Calculated properties

ligand redistribution RuHF₄(g) + SiH₄(g) → RuH₂F₃(g) + SiH₃F(g) by ωB97M-V//ωB97X-D3(BJ) (remark: not checked against measurements; a species has a lower, rearranged form; a species is a high-lying doublet, not what would really form) => enthalpy change of the reaction at 298 K -38.3 kJ mol⁻¹, ΔG_rxn (100 °C, 1 bar) -46.8 kJ mol⁻¹, ΔG_rxn (200 °C, 1 bar) -48.9 kJ mol⁻¹, ΔG_rxn (300 °C, 1 bar) -51.0 kJ mol⁻¹, ΔG_rxn (400 °C, 1 bar) -52.9 kJ mol⁻¹
the gas-phase protolysis SiH3N(CH3)2 + HBr → SiH2BrN(CH3)2 + H2 by PBE0-D3(BJ)//ωB97X-D3(BJ) => enthalpy change of the reaction at 298 K -99.0 kJ mol⁻¹
amorphous GaZnO_x (Ga/Zn = 2/1), Ga atom (neighbours O at 1.87, 1.91 and 1.94 Å; nearest metal Zn at 2.85 Å; 3.33 Å from the defect) with the most spin in its sphere at an O vacancy holding one H (charge 0; as H on metal; the missing O was bonded to 2 Ga and 2 Zn; nearest metals Zn at 1.9 Å, Ga at 2.0 Å, Zn at 2.4 Å, Ga at 2.4 Å and Zn at 3.4 Å) by HSE06 on r2SCAN geometries (remark: not checked against measurements; a learned potential made the glass; it may ionize in a larger cell; this method's Ga and In couplings were 30 to 70% too small in two measured radicals; the isotropic part lacks core polarization; this form is never the stable one in HSE06) => ⁶⁹Ga isotropic HFC constant 3005 MHz, ⁶⁹Ga principal hyperfine coupling (smallest in magnitude) 2948 MHz, ⁶⁹Ga hyperfine principal value (intermediate in magnitude) 2949 MHz, principal ⁶⁹Ga hyperfine coupling constant of largest magnitude 3117 MHz
CH₄ + bare WC(0001) (W-terminated) system, molecular adsorbate, areal density 1.14 nm⁻² by r2SCAN+rVV10 (remark: this method missed its lab check) => adsorption energy, defined as E(adsorbate/surface) − E(surface) − E(free adsorbate) -0.16 eV
amorphous In2O3, O atom (neighbours In at 2.06 Å (which has 5 O), In at 2.08 Å (5 O), In at 2.08 Å (5 O); 2.52 Å from the defect) at an O vacancy (charge +2; the missing O was bonded to 4 In; nearest metals In at 2.4 Å, In at 2.4 Å, In at 2.4 Å, In at 2.5 Å and In at 3.1 Å), 1 eV broadening, energy scale calibrated to ZnO's measured peak by LAK with a full core hole on r2SCAN geometries (remark: such values missed their lab check; a learned potential made the glass) => onset energy of the oxygen K-edge NEXAFS spectrum at the 0.25 Mb level 531.17 eV, O K-edge XAS centroid (528–548 eV) 538.66 eV, position of the 1st of 5 absorption peaks at the O K edge 532.9 eV, O K-edge absorption peak energy (2nd of 5 peaks) 536.1 eV, photon energy at the 3rd of 5 O K-edge absorption maxima 537.8 eV, photon energy of the 4th of 5 absorption maxima at the oxygen K edge 540.9 eV
m-zirconium oxide, nitrogen dopant on an oxygen site next to an yttrium dopant on a zirconium site, charge +3, spin 1/2, on the O site with 3 Zr at a mean 2.09 Å, about C1 symmetry, nucleus: Zr with 7 O at 2.02 to 2.35 Å, 3.15 Å from the atom with the most spin by PBEsol on HSE06 geometries (remark: the isotropic part is numerically unsure by about 3 MHz; the isotropic part lacks core polarization) => isotropic component of the ⁹¹Zr hyperfine tensor -17.0 MHz
InAlP2 (P-4m2) with Cd on 3.12% of the Al sites (3.4×10²⁰ cm⁻³), ordered alloy, periodic array of neutral dopants, at the undoped r2SCAN lattice, no spin-orbit coupling by LAK on r2SCAN geometries (remark: not checked against measurements) => valence band maximum relative to the Fermi level in the undoped crystal with the same hole density and a uniform neutralising background 0.141 eV
the reaction Rh(acac)(cod)* → Rh(CH3C(O)CHC(CH2)O)(cod)* + H* on Rh(211) precovered with 7.9 NH per nm², 1.78 nm² cell, acac: acetylacetonate, cod: 1,5-cyclooctadiene by harmonic transition-state theory on rev-vdW-DF2 (remark: this method missed its lab check on clean surfaces' barriers; may be too fast, as any rise to the separated fragments isn't counted) => log10 of the rate constant of the forward reaction in s⁻¹ at 200 °C 0.7, log10 of the rate constant of the forward reaction in s⁻¹ at 300 °C 2.7, log10 of the rate constant of the forward reaction in s⁻¹ at 400 °C 4.1
uncoated beta-Ga₂O₃(010), ordered monolayer of the phosphonic acid C8H19O3P (R-PO(OH)2 → RPO3H* + H*, R = octyl, H* on a surface anion), packing density 2.91 molecules/nm², 2 per supercell by optB88-vdW on rev-vdW-DF2 geometries (remark: not checked against measurements; the uncoated surface has a lower, rebuilt form; protons moved, so the layer isn't quite the equation's product; includes a rearrangement of the surface) => energy change per molecule on reaction of the gas with the uncoated surface (negative if energy is released) -4.71 eV
ligand redistribution HfF₄(g) + BBr₃(g) → HfBrF₃(g) + BBr₂F(g) by r2SCAN-D4//ωB97X-D3(BJ) (remark: not checked against measurements; part of the path wasn't followed, so the barrier may be higher) => H(TS) − ΣH(isolated reactants) at 298 K for the singlet path -9.0 kJ mol⁻¹
SiH₃N(CH₃)₂* → SiH₂N(CH₃)₂* + H* on Br-precovered, Si-terminated TaSi₂(10-12) (7.9 Br/nm²), cell cross-section 1.53 nm^2 by RPBE//rev-vdW-DF2 (remark: the surface itself rearranges; an adsorbed state may be short-lived; it may split as it lands; the layer has a lower arrangement that the search missed; the layer rearranges into a higher form than its reference, and a lower one may exist; may include a further rebuilding of the surface; the reactant is unbound in this method, so this means little) => activation energy from the adsorbed reactant 2.24 eV
zirconium orthosilicate [I4₁/amd], fluorine dopant on an oxygen site next to a silicon vacancy defect, charge 0, spin 1/2, about Cs symmetry, nucleus: F with 2 Zr at 2.04 to 2.24 Å, part of the defect, 2.65 Å from the atom with the most spin by PBEsol on HSE06 geometries => Voronoi atomic spin population ρ 0.001 electrons
hexagonal gallium(III) nitride, sulfur dopant on a nitrogen site next to a nitrogen vacancy defect, charge +1, spin 1/2, about C1 symmetry, nucleus: Ga with 2 N at 1.95 Å, 1 S at 2.34 Å and 1 Ga at 2.62 Å, 3.16 Å from the atom with the most spin by HSE06 => CQ(⁶⁹Ga) 38.0 MHz, EFG asymmetry parameter η 0.18, Voronoi atomic spin population ρ 0.149 electrons, s-projected spin magnetization within the atom's PAW sphere 0.047 electrons, site-projected net spin of p character (PAW sphere) 0.049 electrons, d-orbital spin population in the atom's PAW sphere 0.012 electrons
α-cristobalite SiO₂(101) with 4.9 Q³ silanols/nm², C atom (in a molecule with no bond to the surface; bonded to 3 H and C; one of 3 alike) of intact adsorbed (2,4-dimethylpentadienyl)(ethylcyclopentadienyl)ruthenium, 0.61 nm⁻² coverage by HSE06 ΔSCF on r2SCAN+rVV10 geometries (remark: not checked against measurements) => core-level C 1s binding-energy shift (relative to C bonded to 3 H and C in gaseous Ru(EtCp)(dmpd), C-C 1.50 Å) -0.04 eV
bare (0001) surface of θ-TaN ending in an Ta layer, ordered monolayer of the thiol C4H10S (R-SH → RS* + ½ H2, R = butyl), packing density 4.48 molecules/nm², 1 per supercell by r2SCAN+rVV10 on rev-vdW-DF2 geometries (remark: this kind of calculation missed its lab check; such changes were mostly too negative) => ΔΦ -2.09 eV
cleavage of the Si–O bond in the Zr silicate model cluster SiF₃-OZr(OH)₃ by aqueous HF, 1 M etchant, 3 more waters treated explicitly, associative channel by ωB97M-V/C-PCM//B3LYP-D4 (remark: this method missed its lab check; the metal has fewer neighbors than in many solids, so may react far more easily than its film; the metal may hold too few waters; forms with a further bridge, which can be much lower, were left out) => activation free energy at 25 °C (largest rise from the reactants or any earlier minimum) 42.1 kJ mol⁻¹, decadic logarithm of the Eyring–Polanyi rate per bond in s⁻¹ at 25 °C with etchant at 1 mol dm⁻³ 5.4
amorphous Si₂N₂O slab with 1.7 NH₂/nm², 3.4 OH/nm² and 3.4 NH/nm² on its surface, surface Si atom (bonded to O and 3 N, and to O of the adsorbate; 2.0 Å below the adsorbate-free surface's top heavy atom) beside intact adsorbed MeCHO, 0.85 nm⁻² coverage by r2SCAN ΔSCF on r2SCAN+rVV10 geometries (remark: its lab check passed, but had no case like this; one small patch, and a learned potential made the glass; the surface is metastable, as it has a lower form; at best metastable, as a reacted form is lower) => Si 2p3/2 binding energy (referenced to the vacuum level of the adsorbate-free surface, calibrated to one measured line) 107.33 eV, silicon 2p3/2 core-electron binding energy shift (ΔCEBE) from the same level in the substrate 0.66 eV, Si 2p3/2 initial-state shift vs. the substrate line 0.72 eV, final-state term of ΔEB(Si 2p3/2) relative to the substrate peak -0.06 eV
ordered Hf₀.₅Zr₀.₅O₂ [Pc], carbon dopant on an oxygen site next to a magnesium dopant on a hafnium site, polar orthorhombic phase, Hf and Zr in alternate (001) planes, charge +1, spin 1/2, on the O site with 2 Hf and 1 Zr at a mean 2.11 Å, about C1 symmetry, nucleus: Zr with 7 O at 2.10 to 2.30 Å, 2.98 Å from the atom with the most spin by r2SCAN on HSE06 geometries (remark: this charge is never the stable one; the isotropic part is numerically unsure by about 3 MHz; the isotropic part lacks core polarization; in a test radical the isotropic part was over 25% off the all-electron value) => isotropic component of the ⁹¹Zr hyperfine tensor -18.8 MHz
Ge(111), with one H on each top Ge atom, etch step (*Ge)Ge(OH)3 + H2O(g) → *GeH + Ge(OH)4(g) (H2O breaking the last Ge-Ge back bond; once the site has reacted with 2 H2O), 1.25 nm² cell by r2SCAN+rVV10 (remark: its k-points omit Γ, so the gap may be too wide; may include the relief of strain in an etched pit) => calculated band gap Eg of the thin slab after reaction (surface states included, any gas-phase product removed) 1.56 eV
reaction cyclo[C(CH2CH3)CH2CH2CHCH]* → EtCpH* + H* on Al-terminated Ni2Al3(10-11), EtCpH: 1-ethylcyclopentadiene by RPBE//rev-vdW-DF2 => activation energy from the adsorbed reactant 1.15 eV
Gd-substituted SrZrO₃ perovskite (2 Gd replacing Sr, 1 Sr vacancy, 8-f.u. cell), most stable configuration found, stress-free, Pm symmetry, pseudocubic setting (a ≤ b ≤ c) by PBEsol (remark: the same calculation in PBEsol on the r2SCAN+rVV10 structure missed its lab check) => a-axis high-frequency permittivity ε∞ 4.63, high-frequency relative permittivity ε∞ in the b direction 4.66, ε∞ along c 4.76
F-terminated m-HfO₂(-111) (18.3 F nm⁻²), surface Hf atom (bonded to 3 O and 4 F, and to S of the adsorbate; 2.1 Å below the adsorbate-free surface's top heavy atom) beside intact adsorbed MeSH, 0.76 nm⁻² coverage by HSE06 ΔSCF on r2SCAN+rVV10 geometries (remark: its lab check passed, but had no case like this; the surface is metastable, as it has a lower form; its calibration, in a metal, may not carry over; a bond of the surface opens; less sure for a transition metal in a compound) => Hf 4f7/2 binding energy (referenced to the vacuum level of the adsorbate-free surface, calibrated to one measured line) 24.81 eV
gaseous SeO2Br, name: bromodioxoselenium by binary-encounter-Bethe (BEB) theory on Hartree-Fock orbitals with an ωB97M-V threshold (remark: this method missed its lab check; its ionization threshold is unsure) => maximum of the total ionization cross section σ_ion(E) for electron collisions 8.85 Å²
Cl-doped 2H-MoSe₂ (P63/mmc, 6.25% of Se sites substituted, 2.0×10²¹ cm⁻³), bulk layered host, neutral dopants in periodic supercell geometry, lattice held at undoped r2SCAN+rVV10 values, site sym. 3m, w/o SOC by r2SCAN on r2SCAN+rVV10 geometries (remark: not checked against measurements; another form is close in energy, and other methods may prefer it; the sampled k-points may miss some valleys) => EF relative to the CB edge (undoped host, equal number of excess electrons, jellium countercharge) 0.240 eV